Computed values

At the rev-vdW-DF2 level, the reaction Ru(Me-amd)2(CO)2* → Ru(CH3NC(CH3)NCH2)(Me-amd)(CO)2* + H* on Ru(0001) precovered with 23.9 B per nm² (1.59 nm² cell, Me-amd: N,N'-dimethylacetamidinate) (remark: this method missed its lab check on clean surfaces' barriers; the saddle has no imaginary mode on a rigid slab; the surface itself rearranges; the search may have missed a lower arrangement of the layer; the clean surface was searched harder than the layer; it binds differently on the clean surface) shows a TS energy shift, covered minus clean surface, gas-referenced of 2.20 eV.
According to optB88-vdW//rev-vdW-DF2, the elementary step Mo(C6H6)(CO)3* → Mo(CO)3* + C6H6* over Mo(110) in the presence of 9.1 preadsorbed CO species per nm² (cell cross-section 1.75 nm^2) (remark: the same calculation in rev-vdW-DF2 missed its lab check on clean surfaces' barriers; only an estimate, as no saddle converged; the clean surface's value is doubtful) has a TS energy shift, covered minus clean surface, gas-referenced of 4.99 eV.
According to optB88-vdW//rev-vdW-DF2, the reaction RhCl(PF3)2* → RhCl(PF3)* + PF3* on Rh(111) precovered with 11.4 Al per nm² (1.57 nm² cell) (remark: the same calculation in rev-vdW-DF2 missed its lab check on clean surfaces' barriers; the surface itself rearranges; counts from the reactant's rearranged layer; the top may be too high, as its layer is in a higher form than the reactant's; the search may have missed a lower arrangement of the layer; the clean surface's value is doubtful) has a TS energy shift, covered minus clean surface, gas-referenced of -0.23 eV.
At the r²SCAN+rVV10//rev-vdW-DF2 level, the elementary step CH3OH* → CH3* + OH* over Ir(211) at an (EtCp) precoverage of 1.6 per nm² (cell cross-section 1.82 nm^2) (remark: the same calculation in rev-vdW-DF2 missed its lab check on clean surfaces' barriers; the clean surface's cell may differ in width) shows a TS energy shift, covered minus clean surface, gas-referenced of 0.08 eV.